Simulation summary

Calculations on NaSr2LaTi4O12 in P-42m (+1.6% biaxial strain in the (001) plane, other dimensions held) with revPBE+U yield an energy difference ΔE with respect to the unstrained lattice of 6.714 meV per atom and a mean in-plane stress σ$_∥$ (positive = tensile) of 5.253 GPa.
Calculations on trigonal Ga$_5$AlN$_6$ in P3m1, no. 156 (+1.6% biaxial strain in the (0001) plane) with PET-OMAD-S (machine-learned potential) yield an energy difference ΔE with respect to the unstrained lattice of 7.403 meV per atom and a mean in-plane stress σ$_∥$ (positive = tensile) of 6.372 GPa.
With PET-OMat-S (machine-learned potential), we obtain for monoclinic Cs$_2$AlGaS$_4$ in C2, no. 5 (+2.4% biaxial strain in the (001) plane, other dimensions held) an energy difference ΔE with respect to the unstrained lattice of 2.878 meV per atom and a mean in-plane stress σ$_∥$ (positive = tensile) of 0.543 GPa.
Calculations on monoclinic CdAl$_4$O$_7$ in C2/c, no. 15 (+2.4% uniaxial strain along [100], other dimensions held) with PET-OMAD-S (machine-learned potential) yield an energy difference ΔE with respect to the unstrained lattice of 3.978 meV per atom and a uniaxial normal stress (compression negative) of 4.288 GPa.
With PET-OMat-S (machine-learned potential), we obtain for a two-dimensional (2D) nanosheet of indium monosulfide (+2.4% biaxial strain in its plane) an energy difference ΔE with respect to the unstrained lattice of 8.528 meV per atom and a mean in-plane stress (σ$_{xx}$ + σ$_{yy}$)/2 (negative in compression) of 1.625 N/m.
Calculations on orthorhombic TiMo in Cmmm, no. 65 (+0.5% biaxial strain in the (001) plane) with PET-OMat-S (machine-learned potential) yield an energy difference ΔE with respect to the unstrained lattice of 0.509 meV per atom and a mean in-plane stress σ$_∥$ (positive = tensile) of 1.009 GPa.
Calculations on monoclinic Hf$_2$TiGeO$_8$ in P2, no. 3 (+1.5% uniaxial strain along [001]) with PBEsol yield an energy difference ΔE with respect to the unstrained lattice of 0.880 meV per atom and a uniaxial normal stress (compression negative) of 1.611 GPa.
Calculations on rhombohedral Mg$_2$LaNi$_9$ in R$\bar{3}$m, no. 166 (+0.5% biaxial strain in the (0001) plane) with PET-OMat-S (machine-learned potential) yield an energy difference ΔE with respect to the unstrained lattice of 0.490 meV per atom and a mean in-plane stress σ$_∥$ (positive = tensile) of 1.141 GPa.
With MACE-MPA-0 (machine-learned potential), we obtain for RuO2 in P42/mnm (+1.2% biaxial strain in the (001) plane) an energy difference ΔE with respect to the unstrained lattice of 2.158 meV per atom and a mean in-plane stress σ$_∥$ (positive = tensile) of 2.616 GPa.
Calculations on monoclinic Mg$_2$ZnO$_3$ in C2/m, no. 12 (+1.5% biaxial strain in the (001) plane) with MACE-MPA-0 (machine-learned potential) yield an energy difference ΔE with respect to the unstrained lattice of 4.461 meV per atom and a mean in-plane stress σ$_∥$ (positive = tensile) of 4.756 GPa.
Calculations on rhombohedral Pb$_4$Sn$_3$Se$_7$ in R$\bar{3}$m, no. 166 (-1% biaxial strain in the (0001) plane) with LDA yield an energy difference ΔE with respect to the unstrained lattice of 1.361 meV per atom and a mean in-plane stress σ$_∥$ (positive = tensile) of -0.798 GPa.
With PBEsol, we obtain for trigonal CdHgS$_2$ in P3m1, no. 156 (-1% uniaxial strain along [11-20]) an energy difference ΔE with respect to the unstrained lattice of 0.422 meV per atom and a uniaxial normal stress (compression negative) of -0.481 GPa.
With revPBE, we obtain for tetragonal BST50 in P4/mmm, no. 123 (-2.4% biaxial strain in the (100) plane) an energy difference ΔE with respect to the unstrained lattice of 15.47 meV per atom and a mean in-plane stress σ$_∥$ (positive = tensile) of -8.461 GPa.
With PBEsol, we obtain for trigonal CdZn$_7$S$_6$Te$_2$ in P3m1, no. 156 (+0.5% biaxial strain in the (11-20) plane) an energy difference ΔE with respect to the unstrained lattice of 0.329 meV per atom and a mean in-plane stress σ$_∥$ (positive = tensile) of 0.591 GPa.
With r2SCAN, we obtain for a sheet of GaSe (+1% biaxial strain in its plane) an energy difference ΔE with respect to the unstrained lattice of 1.869 meV per atom and a mean in-plane stress (σ$_{xx}$ + σ$_{yy}$)/2 (negative in compression) of 0.930 N/m.
With PET-OMat-S (machine-learned potential), we obtain for hexagonal PtAg in P$\bar{6}$m2, no. 187 (+0.75% uniaxial strain along [0001]) an energy difference ΔE with respect to the unstrained lattice of 0.527 meV per atom and a uniaxial normal stress (compression negative) of 1.419 GPa.